Crystal & Space group & System & Functional & Remark & Result & measured \\
\hline
InSb & - & (110) film, about 11 Å thick, with Bi for the outermost Sb & PBE0@PBE & - & ionization potential (IP) 4.76 eV & - \\
body-centered cubic vanadium(110) surface & - & 8.4 Å film & DFT-PBE & doubtful: it includes the strain energy of another functional's geometry & specific surface energy 2.41 J/m² & V (bcc, Im-3m): mean surface energy = 2.5 J/m² \\
TiSi₄C₅ & R3m & N-on-C substitution (NC) (site 4 of 5), 6.67% N & mBJ & doubtful & net spin magnetic moment per cell 1 μ_B; maximum site-projected spin moment 0.280 μ_B & - \\
BaTiO3 & Pm & neutral Ba vacancy, 30-atom cell & DFT-PBEsol & - & average outward relaxation of the first-neighbor shell around the defect 0.040 Å; largest host-atom relaxation distance 0.098 Å & - \\
CdZnS2 & P-4m2 & Ag substituting for Cd, 1 in 8 & DFT-PBE & - & computed max. energy gap near EF 1.210 eV; computed energy separation between the highest filled and lowest empty states 0.000 eV & - \\
tetragonal thallium indium ditelluride & I4/mcm & - & DFT (LDA) & doubtful: it includes the strain energy of another functional's geometry & formation energy from the elements -0.26 eV per atom & - \\
Hf₂SrBaO₆ & P4/mmm & - & DFT-PBE & - & volume 14.5 Å³/atom & - \\
AgCoSi₂ & Pmc2₁ & - & DFT-PBE & - & density of states within about 0.4 eV of the Fermi energy 0.382 states/eV per atom & - \\
zinc-blende InAs & F-43m & - & HSE03 & doubtful: the result may owe much to the strain of another method's geometry & computed energy separation between the highest filled and lowest empty states 0.079 eV & - \\
GaScCu₂O₄ & P3̄m1 & Cd-on-Cu substitution (CdCu), 12.5% Cd & revPBE & doubtful & net spin magnetic moment per cell 0.000 μ_B; maximum site-projected spin moment 0.000 μ_B & - \\
BiSbSeTe2 & R3m & sheet, 1 layer & HSEsol & doubtful & ionization potential (IP) 5.41 eV & - \\
TaSi₄C₅ & P3m1 & neutral C vacancy (VC) (site 1 of 5), 40-atom cell & DFT-r2SCAN & - & density of states within about 0.4 eV of the Fermi energy 0.153 states/eV per atom & - \\
niobium disilicide (NbSi₂) & P3₂12 & neutral Si vacancy (VSi), 27-atom cell, Nb-rich & DFT-PBEsol & - & E_f 1.95 eV & - \\
SnHf₄GeSi₂O₁₆ & P4̄m2 & - & DFT-PBE & - & formation energy from the elements -2.82 eV per atom & - \\
Al₈Te₂Se₃S₃ & Cm & sheet, 1 layer & DFT (LDA) & doubtful & ionization potential (IP) 5.46 eV & - \\
Sn₆CuAu₅ & R3̄ & - & PET-OMAD-S (machine-learned potential) & - & volume 21.8 Å³/atom & - \\
Hf3TiN2 & Amm2 & (010) surface, 11.2 Å film & revPBE & - & work function 2.95 eV & - \\
half-Heusler PtTiGe(110) surface & - & 6.3 Å film & DFT-PBEsol & - & work function 4.36 eV & - \\
Al₄ZnPd & I422 & Cd-on-Zn substitution (CdZn), 1 in 4 & DFT-PBE & - & substitution energy 0.96 eV & - \\
white tin (tin) & - & (100) face, 14.8 Å film & DFT-PBEsol & doubtful: it includes the strain energy of another functional's geometry & specific surface energy 0.59 J/m² & Sn (I41/amd): mean surface energy = 0.685 J/m² (in Sn vapour, wire stretching) \\
ZnGeBr₆ & R3 & sheet, 2 layers & HSE06@PBE & doubtful: the reference from which the result counts may be unsound & ionization potential (IP) 7.76 eV & - \\
Al2PAs & R3m & - & DFT-PBEsol & - & volume 21.7 Å³/atom & - \\
Sn₂ZrTiS₈ & C2/m & - & PET-OMat-S (machine-learned potential) & - & volume 23.4 Å³/atom & - \\
Zn2CdHg3S3Te3 & Cm & - & DFT-r2SCAN & - & frequency of the highest optical mode at Γ in the computed cell 292.2 cm-1; CdHgSTe–ZnHgSTe mixing energy (R3m endmembers as reference) -0.365 meV atom⁻¹ & - \\